Simulation summary

* Cs₂CuO₃ [Cmcm]: DFT-r2SCAN theoretical density 4.71 g cm⁻³, energy above the convex hull of competing phases 205 meV/atom, cohesive energy 3.23 eV per atom
* YZrIrO₆ [P321]: DFT-r2SCAN theoretical density 6.81 g cm⁻³, energy above the convex hull of competing phases 92 meV/atom, cohesive energy 6.35 eV per atom
* Fe₂OF₄ [Pmma]: r2SCAN+U theoretical density 4.03 g cm⁻³
* KNiO₂ [C2/m]: r2SCAN+U theoretical density 3.14 g cm⁻³
* Ba₂HfReN₅ [Pnma]: DFT-r2SCAN theoretical density 7.83 g cm⁻³, energy above the convex hull of competing phases -90 meV/atom, cohesive energy 5.86 eV per atom
* MnFeCo [I4mm]: DFT-r2SCAN theoretical density 7.69 g cm⁻³, energy above the convex hull of competing phases 128 meV/atom, cohesive energy 4.27 eV per atom, electronic density of states at the Fermi level N(E_F) 0.62 per eV per atom
* Fe₈Ge₂Si₉ [P4̄c2]: DFT-r2SCAN theoretical density 5.84 g cm⁻³, energy above the convex hull of competing phases 217 meV/atom, cohesive energy 4.61 eV per atom
* Cr2ZnC [P63/mmc]: DFT-r2SCAN theoretical density 6.67 g cm⁻³, energy above the convex hull of competing phases 73 meV/atom, cohesive energy 3.99 eV per atom, electronic density of states at the Fermi level N(E_F) 0.51 per eV per atom
* AlSi5B23 [Cm]: r2SCAN+rVV10 theoretical density 2.46 g cm⁻³, energy above the convex hull of competing phases 27 meV/atom, cohesive energy 5.97 eV per atom
* YScHfSe5 [P1]: r2SCAN+rVV10 theoretical density 5.67 g cm⁻³, cohesive energy 5.45 eV per atom, electronic density of states at the Fermi level N(E_F) 0.052 per eV per atom
* Ga₄Bi₃As [P4̄3m]: r2SCAN+rVV10 theoretical density 7.00 g cm⁻³, energy above the convex hull of competing phases 47 meV/atom, cohesive energy 2.92 eV per atom, electronic density of states at the Fermi level N(E_F) 0.03 per eV per atom
* LiMnTe₂ [P3̄1m]: DFT-r2SCAN theoretical density 5.63 g cm⁻³, cohesive energy 3.02 eV per atom, electronic density of states at the Fermi level N(E_F) 0.351 per eV per atom
* Sn2MoO4 [P1]: r2SCAN+rVV10 theoretical density 5.25 g cm⁻³, energy above the convex hull of competing phases 67 meV/atom, cohesive energy 5.17 eV per atom
* Tl5PbSi3 [Cmce]: DFT-r2SCAN theoretical density 8.98 g cm⁻³, energy above the convex hull of competing phases 36 meV/atom, cohesive energy 3.00 eV per atom, electronic density of states at the Fermi level N(E_F) 0.36 per eV per atom
* Cu₄WSe₅ [P1̄]: r2SCAN+rVV10 theoretical density 6.61 g cm⁻³, energy above the convex hull of competing phases 36 meV/atom, cohesive energy 4.12 eV per atom, electronic density of states at the Fermi level N(E_F) 0.05 per eV per atom
* CdZnTe₂ [P4̄m2]: DFT-r2SCAN theoretical density 5.66 g cm⁻³, energy above the convex hull of competing phases 13 meV/atom, cohesive energy 2.33 eV per atom